Computed values

crystal, space group, system, method, remark, defect formation enthalpy ΔHf [eV]
Ti5Ru2C3, R-3m, "B(i)[0], 40-atom supercell, elemental reference states", SCAN+rVV10, doubtful: it includes the strain energy of another functional's geometry, -0.4
Sc5SbTe4, I4/m, "C(i)[0], 30-atom supercell, elemental reference states", r²SCAN, -, 1.6
ordered In0.875Ga0.125P0.875Sb0.125, Cm, "Sb(P)[0] (site 5 of 7), 32-atom supercell, elemental reference states", r²SCAN, -, 0.8
CoPd5As, P4/mmm, "Pd(As)[0], 28-atom supercell, elemental reference states", SevenNet-0 (machine-learned potential), -, 1.9
In3AlNP3, R3m, "V(Al)[0] (site 2 of 2), 48-atom supercell, elemental reference states", GGA-PBEsol, -, 2.9
MnPt4PdAs, P4/mmm, "Pd(i)[0], 28-atom supercell, elemental reference states", DFT-LDA, doubtful: it includes the strain energy of another functional's geometry, 0.8
SrCuO6I, P312, "I(i)[0], 27-atom supercell, elemental reference states", GGA-PBEsol, doubtful: two programs disagree under PBEsol, 1.7
Ba2AuO2I, R-3m, "I(Au)[0], 24-atom supercell, elemental reference states", r²SCAN, -, -0.4